Computed values

Compound, Method, Energy change from the start [eV]
"Si: the Si(001) surface with 2 P and 4 H added, structure 9951cd", PBEsol, -0.41